DFT results

crystal  case  functional  remark  result
gaseous Rh(dmae)2  name: bis(2-dimethylaminoethoxo)rhodium  PBE0-D3(BJ)//ωB97X-D3(BJ)  not checked against measurements  first vertical ionization energy 6.39 eV; first adiabatic ionization energy 6.30 eV; adiabatic electron affinity (AEA) 0.26 eV; vertical detachment energy of the anion 0.53 eV
gaseous Zr(NH2)(NMe2)2  name: amidobis(dimethylamido)zirconium  B2GP-PLYP-D3(BJ)//ωB97X-D3(BJ)  not checked against measurements  first vertical ionization energy 5.32 eV; first adiabatic ionization energy 5.29 eV; adiabatic electron affinity (AEA) 0.17 eV; vertical detachment energy of the anion 0.31 eV
gaseous Mo(CO)5(PMe3)  name: pentacarbonyl(trimethylphosphine)molybdenum  r²SCAN-D4//ωB97X-D3(BJ)  not checked against measurements  first vertical ionization energy 7.85 eV; first adiabatic ionization energy 7.61 eV
gaseous ZnH(SMe)  name: hydrido(methanethiolato)zinc  B2GP-PLYP-D3(BJ)//ωB97X-D3(BJ)  not checked against measurements  first vertical ionization energy 8.87 eV; first adiabatic ionization energy 8.71 eV; adiabatic electron affinity (AEA) 0.08 eV; vertical detachment energy of the anion 0.95 eV
gaseous SiH(NHMe)  name: hydrido(methylamido)silicon  ωB97M-V//ωB97X-D3(BJ)  not checked against measurements  first vertical ionization energy 8.68 eV; first adiabatic ionization energy 8.28 eV
gaseous GeH3(SH)  name: (sulfanyl)germane  B2GP-PLYP-D3(BJ)//ωB97X-D3(BJ)  not checked against measurements  first vertical ionization energy 9.63 eV; first adiabatic ionization energy 9.35 eV
gaseous GaF2Cl  name: chlorodifluorogallium  B2GP-PLYP-D3(BJ)//ωB97X-D3(BJ)  -  first vertical ionization energy 12.84 eV
gaseous SnMe4  name: tetramethyltin  ωB97M-V//ωB97X-D3(BJ)  not checked against measurements  first vertical ionization energy 9.66 eV; first adiabatic ionization energy 8.62 eV
gaseous SOCl2  name: thionyl chloride  PBE0-D3(BJ)//ωB97X-D3(BJ)  not checked against measurements  first vertical ionization energy 11.03 eV; first adiabatic ionization energy 10.59 eV; vertical first electron affinity 0.57 eV; vertical detachment energy of the anion 4.44 eV
gaseous HfCl4(OMe2)  name: tetrachloro(dimethyl ether)hafnium  ωB97M-V//ωB97X-D3(BJ)  not checked against measurements  first vertical ionization energy 10.96 eV; first adiabatic ionization energy 9.82 eV; vertical first electron affinity 0.36 eV; adiabatic electron affinity (AEA) 0.75 eV; vertical detachment energy of the anion 1.55 eV
gaseous Ru(allyl)(CO)3  name: (allyl)tricarbonylruthenium  PBE0-D3(BJ)//ωB97X-D3(BJ)  not checked against measurements  first vertical ionization energy 7.42 eV; first adiabatic ionization energy 6.80 eV; vertical first electron affinity 1.53 eV; adiabatic electron affinity (AEA) 2.03 eV; vertical detachment energy of the anion 2.65 eV
gaseous BCl2(O2CH)  name: dichloro(formato)borane  PBE0-D3(BJ)//ωB97X-D3(BJ)  not checked against measurements  first vertical ionization energy 11.14 eV; first adiabatic ionization energy 10.34 eV; adiabatic electron affinity (AEA) 0.90 eV; vertical detachment energy of the anion 2.74 eV
gaseous WCp(CO)(NO)  name: carbonyl(cyclopentadienyl)(nitrosyl)tungsten  ωB97M-V//ωB97X-D3(BJ)  not checked against measurements; the double hybrid and the other functionals disagree; a ground state's spin is unsure  first vertical ionization energy 7.16 eV; first adiabatic ionization energy 6.97 eV
gaseous ZrMe4  name: tetramethylzirconium  ωB97M-V//ωB97X-D3(BJ)  not checked against measurements  first vertical ionization energy 9.46 eV; first adiabatic ionization energy 8.62 eV; adiabatic electron affinity (AEA) 0.06 eV; vertical detachment energy of the anion 0.63 eV
gaseous SeO(OH)  name: hydroxooxoselenium  B2GP-PLYP-D3(BJ)//ωB97X-D3(BJ)  not checked against measurements  first vertical ionization energy 9.05 eV; first adiabatic ionization energy 8.93 eV; vertical first electron affinity 1.03 eV; adiabatic electron affinity (AEA) 1.41 eV; vertical detachment energy of the anion 1.66 eV
gaseous SiH(OSiH3)  name: hydrido(siloxo)silicon  B2GP-PLYP-D3(BJ)//ωB97X-D3(BJ)  not checked against measurements  first vertical ionization energy 8.88 eV; first adiabatic ionization energy 8.24 eV; vertical first electron affinity 0.37 eV; adiabatic electron affinity (AEA) 0.63 eV; vertical detachment energy of the anion 0.86 eV